At the transition-state theory on optB88-vdW//r2SCAN+rVV10 level, tris(dimethylamino)silane adsorbed on a full inhibitor layer of (dimethylamino)trimethylsilane (bound by SiMe3(NMe2) → SiC5H14N* + ½ H2; 1.9 per nm²), less one molecule per cell, on clean (0001) facet of Ru (1.57 nm² periodic slab model) (remark: not checked against measurements; with estimated vibrations) shows an Arrhenius activation energy Ea,des for desorption of the intact molecule, T = 250 °C of 1.51 eV, a log10 of the first-order rate constant for molecular desorption in s⁻¹ at 150 °C of 3.0, a log10 of the first-order rate constant for molecular desorption in s⁻¹ at 250 °C of 6.5 and a log10 of the first-order rate constant for molecular desorption in s⁻¹ at 350 °C of 8.8.
According to transition-state theory on r2SCAN+rVV10, dichlorodimethylsilane adsorbed on amorphous Al2O3 with 7.2 OH per nm² (1.11 nm² cell) (remark: not checked against measurements; one patch of a glass that a learned potential made; the slab has a lower form) has an Arrhenius activation energy Ea,des for desorption of the intact molecule, T = 250 °C of 0.84 eV, a lg(A/s⁻¹) for desorption of the undissociated molecule, T = 250 °C of 17.8, a log10 of the first-order rate constant for molecular desorption in s⁻¹ at 150 °C of 7.8, a log10 of the first-order rate constant for molecular desorption in s⁻¹ at 250 °C of 9.7, a log10 of the first-order rate constant for molecular desorption in s⁻¹ at 350 °C of 11.0 and a log10 of the first-order rate constant for molecular desorption in s⁻¹ at 450 °C of 11.9.
At the transition-state theory on r2SCAN+rVV10 level, HfCl4 adsorbed on a full inhibitor layer of (dimethylamino)trimethylsilane (bound by SiMe3(NMe2) → SiC3H9* + C2H6N*; 1.3 per nm²), less one molecule per cell, on clean C54-TiSi₂(001) (1.57 nm² periodic slab model) (remark: not checked against measurements; the slab has a lower form; with estimated vibrations) shows an Arrhenius activation energy Ea,des for desorption of the intact molecule, T = 250 °C of 3.73 eV, a lg(A/s⁻¹) for desorption of the undissociated molecule, T = 250 °C of 17.6, a log10 of the first-order rate constant for molecular desorption in s⁻¹ at 150 °C of -26.8, a log10 of the first-order rate constant for molecular desorption in s⁻¹ at 250 °C of -18.3 and a log10 of the first-order rate constant for molecular desorption in s⁻¹ at 350 °C of -12.6.
According to transition-state theory on rev-vdW-DF2//r2SCAN+rVV10, bis(tert-butylimido)bis(dimethylamido)molybdenum adsorbed on a full inhibitor layer of (dimethylamino)trimethylsilane (bound by SiMe3(NMe2) → SiC5H14N* + ½ H2; 2.0 per nm²) on clean (110) facet of Mo (1.54 nm² periodic slab model) (remark: not checked against measurements; the inhibitors move aside, over an unknown barrier; with estimated vibrations) has an Arrhenius activation energy Ea,des for desorption of the intact molecule, T = 250 °C of 0.96 eV, a log10 of the first-order rate constant for molecular desorption in s⁻¹ at 150 °C of 8.2, a log10 of the first-order rate constant for molecular desorption in s⁻¹ at 250 °C of 10.4 and a log10 of the first-order rate constant for molecular desorption in s⁻¹ at 350 °C of 11.9.
According to transition-state theory on r2SCAN+rVV10, tetraisopropoxohafnium adsorbed on a full inhibitor layer of (dimethylamino)trimethylsilane (bound by SiMe3(NMe2) + H* → SiC3H9* + C2H7N; 2.8 per nm²) on a-SiO₂ with a surface OH coverage of 4.1 per nm² (1.45 nm² periodic slab model) (remark: not checked against measurements; one patch of a glass that a learned potential made; the slab has a lower form; with estimated vibrations) has an Arrhenius activation energy Ea,des for desorption of the intact molecule, T = 250 °C of 0.71 eV, a lg(A/s⁻¹) for desorption of the undissociated molecule, T = 250 °C of 19.9, a log10 of the first-order rate constant for molecular desorption in s⁻¹ at 150 °C of 11.3 and a log10 of the first-order rate constant for molecular desorption in s⁻¹ at 250 °C of 13.0.
At the transition-state theory on HSE06-D3(BJ)//r2SCAN+rVV10 level, MoOF4 adsorbed on amorphous TiO2 with 4.1 OH per nm² (1.46 nm² cell) (remark: not checked against measurements; one patch of a glass that a learned potential made) shows an Arrhenius activation energy Ea,des for desorption of the intact molecule, T = 250 °C of 1.26 eV, a log10 of the first-order rate constant for molecular desorption in s⁻¹ at 150 °C of 3.1, a log10 of the first-order rate constant for molecular desorption in s⁻¹ at 250 °C of 6.0, a log10 of the first-order rate constant for molecular desorption in s⁻¹ at 350 °C of 7.9 and a log10 of the first-order rate constant for molecular desorption in s⁻¹ at 450 °C of 9.3.
At the transition-state theory on optB88-vdW//r2SCAN+rVV10 level, bis(tert-butylimido)bis(dimethylamido)molybdenum adsorbed on a full inhibitor layer of acetylacetone (enol) (bound by Hacac + NH2* → C5H7O2* + NH3; 3.4 per nm²), less one molecule per cell, on amorphous Si₃N₄ with surface densities of 4.3 NH₂ and 4.3 NH per nm² (1.16 nm² periodic slab model) (remark: not checked against measurements; crowded by its periodic images; one patch of a glass that a learned potential made; the slab has a lower form; with estimated vibrations) shows an Arrhenius activation energy Ea,des for desorption of the intact molecule, T = 250 °C of 1.10 eV, a log10 of the first-order rate constant for molecular desorption in s⁻¹ at 150 °C of 6.6, a log10 of the first-order rate constant for molecular desorption in s⁻¹ at 250 °C of 9.1 and a log10 of the first-order rate constant for molecular desorption in s⁻¹ at 350 °C of 10.8.
At the transition-state theory on rev-vdW-DF2//r2SCAN+rVV10 level, TiCl4 adsorbed on clean (0001) facet of Co (0.84 nm² periodic slab model) (remark: this method missed its lab check on desorption) shows an Arrhenius activation energy Ea,des for desorption of the intact molecule, T = 250 °C of 2.25 eV, a log10 of the first-order rate constant for molecular desorption in s⁻¹ at 150 °C of -9.8, a log10 of the first-order rate constant for molecular desorption in s⁻¹ at 250 °C of -4.7, a log10 of the first-order rate constant for molecular desorption in s⁻¹ at 350 °C of -1.2 and a log10 of the first-order rate constant for molecular desorption in s⁻¹ at 450 °C of 1.3.
At the transition-state theory on optB88-vdW//r2SCAN+rVV10 level, MoO2Cl2 adsorbed on bare tetragonal W2N(001), of the β-Mo2N type (1.46 nm² periodic slab model) (remark: not checked against measurements; its electronic state is in doubt; the slab has a lower form) shows an Arrhenius activation energy Ea,des for desorption of the intact molecule, T = 250 °C of 5.94 eV, a log10 of the first-order rate constant for molecular desorption in s⁻¹ at 150 °C of -51.3, a log10 of the first-order rate constant for molecular desorption in s⁻¹ at 250 °C of -37.7, a log10 of the first-order rate constant for molecular desorption in s⁻¹ at 350 °C of -28.5 and a log10 of the first-order rate constant for molecular desorption in s⁻¹ at 450 °C of -21.9.
At the transition-state theory on optB88-vdW//r2SCAN+rVV10 level, MoCl5 adsorbed on TiN(111) covered by a complete O layer continuing the N sublattice, with H on one third of the O atoms (0.93 nm² periodic slab model) (remark: not checked against measurements; includes a rearrangement of the surface) shows an Arrhenius activation energy Ea,des for desorption of the intact molecule, T = 250 °C of 2.00 eV, a log10 of the first-order rate constant for molecular desorption in s⁻¹ at 150 °C of -6.0, a log10 of the first-order rate constant for molecular desorption in s⁻¹ at 250 °C of -1.4, a log10 of the first-order rate constant for molecular desorption in s⁻¹ at 350 °C of 1.6 and a log10 of the first-order rate constant for molecular desorption in s⁻¹ at 450 °C of 3.9.
According to transition-state theory on optB88-vdW//r2SCAN+rVV10, HfI4 adsorbed on a full inhibitor layer of butanethiol (bound by BuSH + OH* → C4H9S* + H2O; 3.3 per nm²), less one molecule per cell, on a-HfO₂ with a surface OH coverage of 6.7 per nm² (1.19 nm² periodic slab model) (remark: not checked against measurements; one patch of a glass that a learned potential made; with estimated vibrations) has an Arrhenius activation energy Ea,des for desorption of the intact molecule, T = 250 °C of 1.60 eV, a log10 of the first-order rate constant for molecular desorption in s⁻¹ at 150 °C of -0.2, a log10 of the first-order rate constant for molecular desorption in s⁻¹ at 250 °C of 3.5 and a log10 of the first-order rate constant for molecular desorption in s⁻¹ at 350 °C of 5.9.
At the transition-state theory on r2SCAN+rVV10 level, (cyclopentadienyl)tris(dimethylamido)hafnium adsorbed on a full inhibitor layer of butanethiol (bound by BuSH → C4H9S* + ½ H2; 6.1 per nm²), less one molecule per cell, on clean (111) facet of Cu (1.48 nm² periodic slab model) (remark: not checked against measurements; with estimated vibrations) shows an Arrhenius activation energy Ea,des for desorption of the intact molecule, T = 250 °C of 0.66 eV, a lg(A/s⁻¹) for desorption of the undissociated molecule, T = 250 °C of 19.1, a log10 of the first-order rate constant for molecular desorption in s⁻¹ at 150 °C of 11.3 and a log10 of the first-order rate constant for molecular desorption in s⁻¹ at 250 °C of 12.8.
At the transition-state theory on r2SCAN+rVV10 level, tetrakis(ethylmethylamido)hafnium adsorbed on a full inhibitor layer of acetylacetone (enol) (bound by Hacac → C5H7O2* + ½ H2; 2.7 per nm²) on clean (110) facet of W (1.48 nm² periodic slab model) (remark: not checked against measurements; with estimated vibrations) shows an Arrhenius activation energy Ea,des for desorption of the intact molecule, T = 250 °C of 0.78 eV, a lg(A/s⁻¹) for desorption of the undissociated molecule, T = 250 °C of 20.4, a log10 of the first-order rate constant for molecular desorption in s⁻¹ at 150 °C of 11.1 and a log10 of the first-order rate constant for molecular desorption in s⁻¹ at 250 °C of 12.9.
According to transition-state theory on HSE06-D3(BJ)//r2SCAN+rVV10, AsH3 adsorbed on amorphous Si₂N₂O functionalized with NH₂ at 1.7/nm², OH at 3.4/nm² and NH at 3.4/nm² (1.18 nm² periodic slab model) (remark: not checked against measurements; one patch of a glass that a learned potential made; the slab has a lower form) has an Arrhenius activation energy Ea,des for desorption of the intact molecule, T = 250 °C of 0.27 eV, a log10 of the first-order rate constant for molecular desorption in s⁻¹ at 150 °C of 11.4, a log10 of the first-order rate constant for molecular desorption in s⁻¹ at 250 °C of 12.0, a log10 of the first-order rate constant for molecular desorption in s⁻¹ at 350 °C of 12.4 and a log10 of the first-order rate constant for molecular desorption in s⁻¹ at 450 °C of 12.7.
According to transition-state theory on optB88-vdW//r2SCAN+rVV10, MoCl5 adsorbed on a full inhibitor layer of acetylacetone (enol) (bound by Hacac → C5H7O2* + ½ H2; 2.4 per nm²) on bare Pt(111) (1.67 nm² cell) (remark: not checked against measurements; with estimated vibrations) has an Arrhenius activation energy Ea,des for desorption of the intact molecule, T = 400 °C of 0.82 eV, a log10 of the first-order rate constant for molecular desorption in s⁻¹ at 250 °C of 10.2, a log10 of the first-order rate constant for molecular desorption in s⁻¹ at 400 °C of 12.0 and a log10 of the first-order rate constant for molecular desorption in s⁻¹ at 550 °C of 13.1.
According to transition-state theory on optB88-vdW//r2SCAN+rVV10, bis(cyclopentadienyl)cobalt adsorbed on Cu₂O(100) surface bearing 5.6 bridging OH groups per nm², representing the native oxide of copper (1.43 nm² periodic slab model) (remark: not checked against measurements) has an Arrhenius activation energy Ea,des for desorption of the intact molecule, T = 250 °C of 0.70 eV, a log10 of the first-order rate constant for molecular desorption in s⁻¹ at 150 °C of 8.5, a log10 of the first-order rate constant for molecular desorption in s⁻¹ at 250 °C of 10.1, a log10 of the first-order rate constant for molecular desorption in s⁻¹ at 350 °C of 11.2 and a log10 of the first-order rate constant for molecular desorption in s⁻¹ at 450 °C of 11.9.